When the gas-phase reaction SiCl3OC(CH3)(CHC(CH3)(O)) → CH3C(O)CHCCH2 + SiCl3OH is calculated with PBE0-D3(BJ) (remark: the same calculation in ωB97M-V missed its lab check on main-group barriers), the ΔH‡ at 298 K for one step is 312.7 kJ mol⁻¹ and the activation entropy at 298 K and 1 bar (one step) is 36 J/(mol K).
We ran RPBE//rev-vdW-DF2 on the reaction MoCp2(NH)* → MoCp2* + NH* on Mo/N-terminated β-Mo2N(001) (remark: the program warned about an electronic state; the barrier may be far too high, as the path may not begin at the reactant's lowest pose) and found that its reaction barrier measured from the adsorbed reactant is 0.80 eV.